First-principles data

According to r2SCAN meta-GGA, Y6IrSe12 in R-3 has a density of 5.581 g/cm³, a mean distance to the nearest neighbour of 2.701 Å, a lattice constant a of 12.22 Å and a lattice constant c of 11.55 Å.
According to r2SCAN meta-GGA, TlTiSe₂ in C2/c has a density of 5.662 g/cm³, a mean distance to the nearest neighbour of 2.681 Å, a lattice constant a of 7.901 Å, a lattice constant b of 11.25 Å, a lattice constant c of 6.181 Å and a β of the conventional cell of 118.9 °.
According to r2SCAN meta-GGA, InAl2PSb2 in Cm has a density of 4.415 g/cm³, a mean distance to the nearest neighbour of 2.517 Å, a lattice constant a of 14.20 Å, a lattice constant b of 4.267 Å, a lattice constant c of 6.062 Å and a β of the conventional cell of 114.8 °.
At the r2SCAN meta-GGA level, CaCuAuSn₂ in P1 shows a density of 7.825 g/cm³, a mean distance to the nearest neighbour of 2.740 Å, a lattice constant a of 4.953 Å, a lattice constant b of 8.761 Å and a lattice constant c of 10.61 Å.
At the r2SCAN meta-GGA level, Zr2Co2Au in Immm (remark: doubtful: the cells may be in different spin or electronic states, so their differences needn't come from the stated change) shows a density of 10.02 g/cm³, a mean distance to the nearest neighbour of 2.445 Å, a lattice constant a of 4.240 Å, a lattice constant b of 5.275 Å, a lattice constant c of 7.366 Å and a mean distance from the Au site to its 4 nearest neighbours of 2.627 Å.
According to DFT (PBEsol), TaNi₇ in Fm3̄m (ε_[110] = -1.5%, uniaxial) has a density of 11.06 g/cm³, a mean distance to the nearest neighbour of 2.472 Å, a shortest distance from Ni to its first shell of neighbours of 2.472 Å, a longest distance from Ni to its first shell of neighbours of 2.512 Å and a mean transverse strain of 0.460 %.
At the r2SCAN meta-GGA level, Pd₇Ge₂Si₂ in P3m1 shows a density of 8.938 g/cm³, a mean distance to the nearest neighbour of 2.460 Å, a lattice constant a of 3.972 Å, a lattice constant c of 12.87 Å and a mean distance from the Pd site to its first shell of neighbours of 2.834 Å.
According to r2SCAN meta-GGA, Co₃Cd₂ in P4/mmm has a density of 9.082 g/cm³, a mean distance to the nearest neighbour of 2.667 Å, a lattice constant a of 2.878 Å, a lattice constant c of 17.74 Å and a mean distance from the Cd site to its 8 nearest neighbours of 2.779 Å.
In experiments on unstrained Cs2PtCl6 (Fm-3m), the density is 4.197 g/cm³. According to DFT (PBEsol), vacancy-ordered double perovskite Cs₂PtCl₆ (ε_[110] = +0.8%, uniaxial) has a density of 4.204 g/cm³, a mean distance to the nearest neighbour of 2.608 Å, a shortest distance from Pt to its first shell of neighbours of 2.323 Å, a longest distance from Pt to its first shell of neighbours of 2.323 Å and a mean transverse strain of -0.199 %.
According to r2SCAN meta-GGA, ScNiO₃ in Pnma (↑↓↑↓ spin stacking of (001) planes) has a density of 5.269 g/cm³ and a mean distance to the nearest neighbour of 1.922 Å.
At the rVV10 level, C₁₀H₈N₂O₂ in P2₁/c shows a density of 1.470 g/cm³, a mean distance to the nearest neighbour of 1.214 Å, a lattice constant a of 7.391 Å, a lattice constant b of 6.708 Å, a lattice constant c of 9.065 Å and a β of the conventional cell of 108.9 °.
At the r2SCAN meta-GGA level, Lu4PdPtN4 in Cmmm shows a density of 12.46 g/cm³, a mean distance to the nearest neighbour of 2.163 Å, a lattice constant a of 4.718 Å, a lattice constant b of 12.66 Å, a lattice constant c of 4.718 Å and a mean distance from the Lu site to its 5 nearest neighbours of 2.341 Å.